Computed values

r²SCAN+D3(BJ)-ATM gives a neutral Hf-on-Sn antisite (Hf_{Sn}) in a sheet of HfSnPtSe₆ (36-atom cell, chemical potentials of the pure elements) a ΔE_f of -3.32 eV.
BLYP gives a neutral Sc-on-Y antisite in Y2Sc3InN6 (P2/m) (24-atom cell, from the pure elements) (remark: doubtful: it includes the strain energy of another functional's geometry) a ΔE_f of -0.77 eV.
r²SCAN gives a neutral Pt vacancy defect (Va_{Pt}) (site 1 of 5) in TaVPt₁₄ (P4/mmm) (32-atom cell, chemical potentials of the pure elements) a ΔE_f of 0.89 eV.
LDA gives a neutral B vacancy defect (Vac_{B}) in Na₂B₂Se₇ (P1̄) (44-atom cell, chemical potentials of the pure elements) (remark: doubtful: it includes the strain energy of another functional's geometry) a ΔE_f of 1.93 eV.
MACE-MPA-0 (machine-learned potential) predicts that a neutral Al vacancy defect (Vac_{Al}) (4-fold site) in Sr₂AuZn₄Al₃ (P4̄m2) (40-atom cell, chemical potentials of the pure elements) has a ΔE_f of 0.80 eV.
HSE06 gives a neutral Ca vacancy defect (Vac_{Ca}) (site 2 of 3) in Ca₅Mg (P6̄m2) (24-atom simulation cell, Mg-rich chemical potentials) (remark: doubtful: it includes the strain energy of another functional's geometry) a ΔE_f of 0.61 eV.
PBEsol predicts that a neutral Li vacancy in Li2WF6 (P-31m) (27-atom cell, from the pure elements) has a ΔE_f of 1.79 eV.
PBEsol gives a neutral Zn-on-Hf antisite in MgZnHfO4 (Imma) (28-atom cell, from the pure elements) a ΔE_f of 9.35 eV.
rev-vdW-DF2 gives neutral O in an interstitial position (Oᵢ) in TiSnS₃Se (P3m1) (36-atom cell, chemical potentials of the pure elements) a ΔE_f of -1.19 eV.
PBEsol gives a neutral Cr-on-S antisite (Cr_{S}) (next to 2 Cr, 1 Ga and 1 Mn) in Mn₂Cr₃GaS₈ (R3̄m) (28-atom cell, chemical potentials of the pure elements) a ΔE_f of 4.12 eV.
r²SCAN predicts that a neutral Ca interstitial (Caᵢ) in Sr₂CaAu₄Ga₃ (P4̄m2) (30-atom cell, chemical potentials of the pure elements) has a ΔE_f of 0.61 eV.
PET-OMat-S (machine-learned potential) predicts that a neutral Ni vacancy (next to 7 Fe, 4 Ni and 1 Si) in Fe5Ni6Si (C2/m) (24-atom cell, from the pure elements) has a ΔE_f of 1.82 eV.
r²SCAN predicts that a neutral Cr vacancy defect (Vac_{Cr}) (14-fold site) in Nb₄WCr₃N₄ (Amm2) (24-atom cell, chemical potentials of the pure elements) has a ΔE_f of 2.98 eV.
HSE06 gives neutral H in an interstitial position (Hᵢ) in Ba₂Pd₃AgSb₄ (P4̄m2) (30-atom cell, chemical potentials of the pure elements) (remark: doubtful: it includes the strain energy of another functional's geometry) a ΔE_f of 0.24 eV.
HSE06 predicts that neutral Cu in an interstitial position (Cuᵢ) in CdSn₃Se₄ (R3̄m) (32-atom cell, chemical potentials of the pure elements) (remark: doubtful: it includes the strain energy of another functional's geometry) has a ΔE_f of 1.05 eV.
PBEsol gives a neutral Sb vacancy in K2Pb2AsSb (P3m1) (24-atom cell, from the pure elements) (remark: doubtful) a ΔE_f of 1.33 eV.
r²SCAN predicts that a neutral O interstitial in Mg3Pd (P63cm) (24-atom cell, Mg-rich) has a ΔE_f of -3.94 eV.
HSE06 gives neutral B in an interstitial position (Bᵢ) in Mg₂PtPd₃ (Cmmm) (36-atom cell, chemical potentials of the pure elements) (remark: doubtful: it includes the strain energy of another functional's geometry) a ΔE_f of 0.59 eV.
HSE06 gives a neutral Ti-on-S antisite (Ti_{S}) (4-fold site) in a sheet of TiS₃ (32-atom simulation cell, Ti-rich chemical potentials) a ΔE_f of 0.83 eV.
PBEsol gives a neutral Ag-on-Mg antisite in MgPd2Ag (P4/mmm) (32-atom cell, from the pure elements) a ΔE_f of 1.67 eV.
r²SCAN gives a neutral Hf vacancy defect (Vac_{Hf}) in ordered Hf₀.₅Zr₀.₅NbN₂ (P6̄m2) (32-atom cell, chemical potentials of the pure elements) a ΔE_f of 1.66 eV.
SOGGA11 gives a neutral Ge vacancy in Ba4Ga3Ge (Pmm2) (32-atom cell, from the pure elements) (remark: doubtful: it includes the strain energy of another functional's geometry) a ΔE_f of 1.92 eV.
r²SCAN+D3(BJ) gives a neutral S interstitial (Sᵢ) in La₂S₃ (C2/m) (30-atom simulation cell, La-rich chemical potentials) a ΔE_f of 4.21 eV.
MACE-MPA-0 (machine-learned potential) predicts that a neutral Ag vacancy defect (Vac_{Ag}) (site 2 of 5) in ordered Ag₃In₀.₂₅Al₀.₇₅ (P4/mmm) (32-atom cell, chemical potentials of the pure elements) has a ΔE_f of 0.73 eV.